Na2Rh (space group Fm-3m), at 4 GPa; DFT-r2SCAN; average DOS within approximately ±0.2 eV of the Fermi level 1.144 states/eV per atom; average Fermi velocity 1.973 10⁵ m/s; maximum atom-resolved spin moment 0.000 μB
MnWV4 (space group F-43m); DFT-PBEsol; average DOS within approximately ±0.2 eV of the Fermi level 0.902 states/eV per atom; spin polarization near E_F 57.94 %; G_H 77.80 GPa; modulus of elasticity (Hill average) 206.8 GPa; C11 307.0 GPa; C12 148.5 GPa
Sr2OsGa (space group R3m); GAM; average DOS within approximately ±0.2 eV of the Fermi level 0.866 states/eV per atom
TaWMo2As4 (space group Amm2); DFT-HSE06; average DOS within approximately ±0.2 eV of the Fermi level 0.274 states/eV per atom
HfZn5 (space group Cmmm); DFT (LDA); average DOS within approximately ±0.2 eV of the Fermi level 0.350 states/eV per atom
Cu3SbS4 (space group P-43m); WC; average DOS within approximately ±0.2 eV of the Fermi level 0.270 states/eV per atom
Nb3N (space group P-6m2); rMS-RPBEl; average DOS within approximately ±0.2 eV of the Fermi level 0.720 states/eV per atom; average Fermi velocity 3.995 10⁵ m/s
Pt (space group Fm-3m), -0.5% biaxial strain in the (110) plane; DFT-HSE06; average DOS within approximately ±0.2 eV of the Fermi level 1.409 states/eV per atom; average Fermi velocity 5.058 10⁵ m/s; elastic strain energy 0.186 meV/atom; avg. in-plane stress (+ = tension) -0.544 GPa
YbNi2Si2 (space group I4/mmm), +1.5% biaxial strain in the (100) plane; DFT-PBEsol (remark: doubtful: two programs disagree under PBEsol); average DOS within approximately ±0.2 eV of the Fermi level 1.392 states/eV per atom
Co2FeGa (space group P4/mmm), on the lattice of Co2FeAl; TM; average DOS within approximately ±0.2 eV of the Fermi level 0.352 states/eV per atom; average Fermi velocity 4.356 10⁵ m/s; spin polarization near E_F 37.88 %; maximum atom-resolved spin moment 2.753 μB
RuNiCuAl2 (space group I4mm), +1.2% uniaxial strain along [110]; LAK; average DOS within approximately ±0.2 eV of the Fermi level 0.426 states/eV per atom
W2IrRh (space group I4/mmm); HSE12s; average DOS within approximately ±0.2 eV of the Fermi level 0.342 states/eV per atom; average Fermi velocity 9.080 10⁵ m/s